Task: estimate the r2SCAN + spin-orbit coupling result for RuNiFeNb (space group Pmmm, #47).
Answer: μ<sub>orb</sub> of Fe (spins ∥ b) 0.061 Bohr magnetons and μ<sub>orb</sub> of Ru (spins ∥ b) 0.014 Bohr magnetons

Q: What does r²SCAN give for IrCdLa<sub>2</sub>O<sub>6</sub> (space group P2<sub>1</sub>/c, #14)?
A: The V<sub>zz</sub>(Ir) is -30.3 ×10²¹ V/m², the Ir quadrupolar asymmetry parameter η<sub>Q</sub> is 0.13, the unsigned quadrupole coupling constant (QCC) of Ir is 597 MHz and the position of the highest-frequency peak in the iridium NQR spectrum is 299 MHz.

Q: What does r2SCAN+U give for IrMn<sub>2</sub>O<sub>6</sub> (space group Pnnm, #58)?
A: The unsigned quadrupole coupling constant (QCC) of Ir is 422 MHz and the position of the highest-frequency peak in the iridium NQR spectrum is 216 MHz.

Q: What does HSE06 + spin-orbit coupling give for Sr<sub>3</sub>TeS<sub>2</sub> (space group P-3m1, #164)?
A: The equilibrium electron-hole pair density of the undoped crystal at 900 K is 2.1e+14 per cm³.

Task: estimate the r²SCAN result for AlPd<sub>2</sub>Mg<sub>2</sub> (space group Immm, #71).
Answer: luminous transmittance T<sub>lum</sub> for a 10 nm thin film 38 %

Task: estimate the r²SCAN result for 189Os Mössbauer spectroscopy of osarsite (OsAsS).
Answer: e²qQ for Os -11.85 mm/s, V<sub>zz</sub>(Os) -16.6 ×10²¹ V/m² and Os quadrupolar asymmetry parameter η<sub>Q</sub> 0.08

Task: estimate the r2SCAN+rVV10 result for La<sub>3</sub>SbN (space group Cmmm, #65).
Answer: unsigned quadrupole coupling constant (QCC) of N 0.527 MHz and position of the highest-frequency peak in the nitrogen NQR spectrum 0.416 MHz

Q: What does r²SCAN give for Au<sub>2</sub>YLa<sub>2</sub> (space group P4/mbm, #127)?
A: The La quadrupolar asymmetry parameter η<sub>Q</sub> is 0.26.

Task: estimate the r²SCAN result for IrNiCrW (space group Pmmm, #47).
Answer: V<sub>zz</sub>(Ir) -11.6 ×10²¹ V/m² and Ir quadrupolar asymmetry parameter η<sub>Q</sub> 0.03

Q: What does r²SCAN give for Ga<sub>2</sub>PtRhLa (space group P4/nmm, #129)?
A: The V<sub>zz</sub>(Pt) is -5.35 ×10²¹ V/m² and the Pt quadrupolar asymmetry parameter η<sub>Q</sub> is 0.00.

Q: What does r2SCAN + spin-orbit coupling give for YFeAl (space group Imma)?
A: The Y orbital moment for magnetization along [0 1 −0.45] is -0.006 Bohr magnetons, the Fe orbital moment for magnetization along [0 1 −0.45] is 0.061 Bohr magnetons, the Al orbital moment for magnetization along [0 1 −0.45] is -0.004 Bohr magnetons, the Y orbital moment for magnetization along [0 0.86 1] is -0.001 Bohr magnetons, the Fe orbital moment for magnetization along [0 0.86 1] is 0.056 Bohr magnetons and the Al orbital moment for magnetization along [0 0.86 1] is 0.000 Bohr magnetons.

Task: estimate the r²SCAN result for a neutral Sr vacancy in SrCa2Pd2Pt7 (space group R-3m) (Sr-rich) (remark: ends as Ca on Sr's site beside a vacancy of Ca).
Answer: Δμ<sub>tot</sub> 0.0 Bohr magnetons

Q: What does r²SCAN give for Ir<sub>2</sub>RuW (space group Ama2, #40)?
A: The W quadrupolar asymmetry parameter η<sub>Q</sub> is 0.19.

Q: What does r2SCAN + spin-orbit coupling give for RhPd2Pt2 (space group C2/m)?
A: The μ₀H_a is 18 T.

Task: estimate the r2SCAN + spin-orbit coupling result for NbFeRh6 (space group P4/mmm).
Answer: μ<sub>orb</sub> of Fe (spins ∥ c) 0.059 Bohr magnetons, Nb orbital magnetic moment (spin quantization axis along a) 0.001 Bohr magnetons and Fe orbital magnetic moment (spin quantization axis along a) 0.057 Bohr magnetons

Q: What does r²SCAN give for PdMgCa<sub>2</sub>Ba (space group P4/mmm, #123)?
A: The unsigned quadrupole coupling constant (QCC) of Ca is 4.66 MHz, the position of the highest-frequency peak in the calcium NQR spectrum is 0.998 MHz, the V<sub>zz</sub>(Mg) is -3.06 ×10²¹ V/m², the Mg quadrupolar asymmetry parameter η<sub>Q</sub> is 0.00, the unsigned quadrupole coupling constant (QCC) of Mg is 14.7 MHz and the position of the highest-frequency peak in the magnesium NQR spectrum is 4.42 MHz.

Q: What does r²SCAN give for CaNa<sub>2</sub>P<sub>4</sub>O<sub>12</sub> (space group P4/nbm, #125) (300 K)?
A: The percent of heat-carrying phonon scattering due to four-phonon processes is 20.

Task: estimate the r²SCAN result for Ni<sub>3</sub>MgB (space group Pm-3m, #221).
Answer: stiffness coefficient c<sub>44</sub> 46.5 GPa

Q: What does r2SCAN with HSE06 band edges give for a Cl dopant on an O site in TiO<sub>2</sub>-II (space group Pbcn, #60) (growth conditions most conducive to defect formation) (remark: further charges may be stable)?
A: The defect formation energy E^f for a mid-gap Fermi level is 0.54 eV.

Task: estimate the r2SCAN+rVV10 result for a Bi<sub>2</sub>Te<sub>3</sub>/phosphorene van der Waals heterostructure.
Answer: interlayer dipole step -0.052 eV

Q: What does r2SCAN + spin-orbit coupling give for holes in ScNiSi3 (space group Cmmm) (remark: The undoped crystal's own electrons and holes change the coefficient by 10 μV/K or more up to 10²¹ per cm³ at 300 K, up to 10²¹ at 600 K and up to 10²¹ at 900 K, and the second set's often at heavier doping and lower temperature too. Those values hang on the overlap, and on giving electrons and holes the same relaxation time)?
A: The (S²σ/τ)_max at T = 600 K is 0.90 ×10¹⁰ W/(m K² s) and the (S²σ/τ)_max at T = 900 K is 2.7 ×10¹⁰ W/(m K² s).

Q: What does HSE06 + spin-orbit coupling give for CuHg2GaTe4 (space group I-42m)?
A: The conductivity-to-relaxation-time ratio (undoped, a direction, 300 K) is 0.00059 ×10¹⁸ per Ω m s, the conductivity-to-relaxation-time ratio (undoped, a direction, 600 K) is 0.062 ×10¹⁸ per Ω m s, the conductivity-to-relaxation-time ratio (undoped, a direction, 900 K) is 0.36 ×10¹⁸ per Ω m s, the undoped electrical conductivity over relaxation time along the c axis at room temperature is 0.00042 ×10¹⁸ per Ω m s, the undoped electrical conductivity over relaxation time along the c axis at 600 K is 0.047 ×10¹⁸ per Ω m s and the undoped electrical conductivity over relaxation time along the c axis at 900 K is 0.28 ×10¹⁸ per Ω m s.

Q: What does r²SCAN give for La2ScCu (space group P4mm)?
A: The V<sub>zz</sub>(Sc) is 2.44 ×10²¹ V/m², the Sc quadrupolar asymmetry parameter η<sub>Q</sub> is 0.00, the unsigned quadrupole coupling constant (QCC) of Sc is 13.0 MHz, the position of the highest-frequency peak in the scandium NQR spectrum is 2.79 MHz, the V<sub>zz</sub>(Cu) is -0.83 ×10²¹ V/m² and the Cu quadrupolar asymmetry parameter η<sub>Q</sub> is 0.00.

Q: What does r2SCAN with HSE06 band edges give for Ba on the Mg site in MgBaO<sub>2</sub> (space group P4/nmm, #129) (growth conditions most conducive to defect formation)?
A: The energy of formation for net charge 0 with the electron chemical potential at the VBM is 2.30 eV.

Task: estimate the r2SCAN + spin-orbit coupling result for FeNi2RhN (space group P4/mmm).
Answer: magnetocrystalline anisotropy constant 1.58 MJ/m³, E<sub>MCA</sub> 0.18 meV per magnetic atom, μ₀H_a 3.6 T, κ (magnetic hardness) 1.28 and BH_max limit 240 kJ/m³

Task: estimate the r²SCAN result for the 193Ir Mössbauer spectrum of FeRhIr (space group I4mm).
Answer: quadrupolar splitting for Ir 0.62 mm/s, V<sub>zz</sub>(Ir) 3.97 ×10²¹ V/m² and Ir quadrupolar asymmetry parameter η<sub>Q</sub> 0.28

Q: What does r²SCAN give for Sc3ZrNi (space group C2/m)?
A: The interstitial electron count per f.u. is 0.09.

Q: What does r²SCAN give for IrRuV (space group Cmcm, #63)?
A: The Ru quadrupolar asymmetry parameter η<sub>Q</sub> is 0.26.

Q: What does r²SCAN give for IrCoS<sub>4</sub> (space group P2<sub>1</sub>/c, #14)?
A: The V<sub>zz</sub>(Ir) is -6.48 ×10²¹ V/m² and the Ir quadrupolar asymmetry parameter η<sub>Q</sub> is 0.46.

Task: estimate the r²SCAN result for Pt<sub>2</sub>RuV (space group P4/mmm, #123).
Answer: V<sub>zz</sub>(Pt) 4.95 ×10²¹ V/m² and Pt quadrupolar asymmetry parameter η<sub>Q</sub> 0.19

Task: estimate the r²SCAN result for IrRh<sub>2</sub>Sr (space group R-3m, #166).
Answer: V<sub>zz</sub>(Rh) -1.71 ×10²¹ V/m² and Rh quadrupolar asymmetry parameter η<sub>Q</sub> 0.76

Task: estimate the r2SCAN+rVV10 and r2SCAN result for Sr<sub>3</sub>BaSb<sub>2</sub>O (space group I4mm, #107).
Answer: m* (hole polaron) 0.44 mₑ